Computed values

| crystal | space group | case | functional | remark | result | experimental value |
|---|---|---|---|---|---|---|
| rhombohedral Ca₂Ag₃Sn | R3̄m, #166 | - | optB88-vdW | doubtful: it includes the strain energy of another functional's geometry | formation energy -0.39 eV per atom | - |
| orthorhombic Zr₂Ta₂CoIrSi₄ | C222, #21 | - | MACE-MPA-0 (machine-learned potential) | - | bulk modulus 175 GPa | - |
| NaLiSO4 | I-4 | on the lattice of NaLiSeO4 | HSE06+BSE | - | binding energy of the lowest direct exciton 1.959 eV; refractive index at 589 nm with excitons 1.513 | unstrained NaLiSO4 (trigonal 3m, P31c): refractive index = 1.49 (in the basal plane) |
| tetragonal Zr₂GeSiO₈ | I4̄, #82 | - | AM05 | - | volume 10.1 Å³ per atom | - |